HSE06 ΔSCF on r2SCAN geometries predicts that a vacancy of Cd next to interstitial H in zinc-blende CdTe in F-43m (charge -1, atom: Te with 1 H at 1.67 Å and 3 Cd at 2.91 Å, 1.7 Å from the defect) (remark: such values missed their lab check, which had only other elements) has a Te 3d binding energy shift with respect to the pristine bulk of 0.69 eV.